Calculated properties

Formula  System  Functional  Remark  Result
amorphous gallium-zinc oxide (2:1 Ga:Zn)  Zn atom (bonded to 4 O at 1.94 to 2.01 Å), pristine structure from quench run 4  r2SCAN  such values missed their lab check; a learned potential made the glass  nuclear quadrupole coupling constant C_Q of ⁶⁷Zn 8.8 MHz; quadrupole asymmetry parameter η 0.31
amorphous In-Ga-Zn oxide (In:Ga:Zn = 5:1:6)  Zn atom (bonded to 5 O; 3.64 Å from the defect) at interstitial H (charge -1; as H on metal; nearest metals In at 1.8 Å, In at 1.9 Å, In at 2.8 Å, Ga at 3.1 Å and In at 3.5 Å)  HSE06 on r2SCAN geometries  such values missed their lab check; a learned potential made the glass; usually not the lowest form at this charge; includes a lasting rearrangement of the glass  nuclear quadrupole coupling constant C_Q of ⁶⁷Zn -30.9 MHz